1. CaAg2O4 in I4_1/a: revPBE0 calculated energy gap 3.25 eV
2. FrCsBr2Cl2 in P-1: hybrid DFT (HSE06) (remark: doubtful) direction-averaged hole mass m_h (harmonic mean) 1.901 mₑ
3. GaAl2BP4 in R3m, biaxially strained by +2.4% in the (0001) plane: DFT-PBEsol (remark: without LO-TO splitting) highest-frequency Γ mode without LO–TO splitting 718 cm⁻¹
4. YScCu2Ga2 in P-3m1: PET-OMAD-S (machine-learned potential) C44 41.17 GPa, ν (Hill average) 0.262, longitudinal sound speed in the polycrystalline material 4.885 km s⁻¹, transverse sound velocity v_t of the polycrystalline aggregate 2.773 km s⁻¹, elastic-constant Debye temperature T_D 354.4 K
5. La2AlSi in Amm2: DFT (LDA) mean density of states in a window of roughly ±0.2 eV centred on E_F 0.951 states/eV per atom, mean carrier speed at the Fermi energy 2.575 10⁵ m/s
6. GaSiCN in P3m1: DFT-PBEsol softest optical mode frequency at q = 0 (negative if unstable) 193.1 cm⁻¹, direction-averaged optical dielectric constant 6.317, orientation-averaged linear thermal expansion coefficient α_L(300 K) 3.117 ×10⁻⁶ K⁻¹, linear thermal expansivity normal to the c-axis at 300 K 3.142 ×10⁻⁶ K⁻¹, linear thermal expansion coefficient parallel to the c axis at 300 K 3.067 ×10⁻⁶ K⁻¹, average Grüneisen parameter at 300 K 0.798
7. CoIn2 in I4/mcm: SevenNet-0 (machine-learned potential) C44 17.21 GPa, ν (Hill average) 0.357, longitudinal sound speed in the polycrystalline material 3.177 km s⁻¹, transverse sound velocity v_t of the polycrystalline aggregate 1.499 km s⁻¹, elastic-constant Debye temperature T_D 187.8 K
8. RbZnAs in P4/nmm: hybrid DFT (HSE06) density 4.674 g/cc, mean distance to the closest neighbouring atom 2.885 angstrom, lattice parameter a 4.385 angstrom, cell parameter along the c axis 8.342 angstrom, average Rb-site bond length (9 nearest neighbors) 3.561 angstrom